First-principles data

crystal; space group; theory; spin moment at the W site [μ_B]
WTe2; Pmn21; r2SCAN+D4; 0.00